Simulation summary

HSE run on Cs3O6Te2Tl in P-3 finished: magnetic moment = 0.0 μB per atom
r²SCAN+rVV10 run on Ag2CdGeTe4 in I-4 finished: density = 5.97 g/cm³, energy above competing phases = 6 meV/atom, cohesive energy = 2.89 eV/atom